First-principles data

SrRu$_{2}$IrGa$_{4}$ in R$\bar{3}$m, rhombohedral | DFT-r2SCAN | density of states N(E) averaged over approximately E$_{F}$ ± 0.4 eV: 0.477 states/eV per atom
Nb$_{3}$Mo$_{13}$ in Pm$\bar{3}$m, cubic, Re-for-Mo substitution (site 3 of 4), substitution level 1/26 | DFT-r2SCAN | density of states N(E) averaged over approximately E$_{F}$ ± 0.4 eV: 0.472 states/eV per atom
TiGe2 in P21/m | WC (remark: doubtful: the average over energy may be far from the value at the Fermi level itself, and can even change the other way) | density of states N(E) averaged over approximately E$_{F}$ ± 0.4 eV: 0.408 states/eV per atom
Y$_{2}$Ni$_{4}$AuAs$_{3}$ in P$\bar{4}$m2, tetragonal | DFT (LDA) | density of states N(E) averaged over approximately E$_{F}$ ± 0.4 eV: 0.613 states/eV per atom
SrAuIn$_{3}$ in Fmm2, orthorhombic | DFT-HSE06 | density of states N(E) averaged over approximately E$_{F}$ ± 0.4 eV: 0.349 states/eV per atom
Ca$_{3}$ZrTa$_{3}$N$_{8}$ in R$\bar{3}$m, rhombohedral | DFT-HSE06 | density of states N(E) averaged over approximately E$_{F}$ ± 0.4 eV: 0.134 states/eV per atom
LaCu6In6 in C2/m, Sn substituting for In (site 2 of 3), 1 in 12 | DFT-HSE06 | density of states N(E) averaged over approximately E$_{F}$ ± 0.4 eV: 0.235 states/eV per atom
CuNi$_{2}$Ag$_{3}$Al$_{2}$ in Pmm2, orthorhombic | DFT (LDA) | density of states N(E) averaged over approximately E$_{F}$ ± 0.4 eV: 0.435 states/eV per atom
Mg$_{4}$PdAg$_{2}$Sn in R$\bar{3}$m, rhombohedral, neutral Sn-on-Mg antisite defect (14-fold site), 32-atom simulation cell | r²SCAN+rVV10 | density of states N(E) averaged over approximately E$_{F}$ ± 0.4 eV: 0.268 states/eV per atom
CoPtNi$_{2}$ in I4/mmm, tetragonal, Cu-for-Co substitution, substitution level 1/8 | DFT-r2SCAN | density of states N(E) averaged over approximately E$_{F}$ ± 0.4 eV: 0.984 states/eV per atom | spin polarization around the Fermi energy: -71.20 % | cell spin magnetic moment: 30.12 μB | max. atomic spin moment m$_{s}$: 2.100 μB
CaBi in P4/mmm | DFT-r2SCAN | density of states N(E) averaged over approximately E$_{F}$ ± 0.4 eV: 0.337 states/eV per atom
CaMg14Zr in P4/mmm, neutral O interstitial, 32-atom cell | DFT (LDA) | density of states N(E) averaged over approximately E$_{F}$ ± 0.4 eV: 0.571 states/eV per atom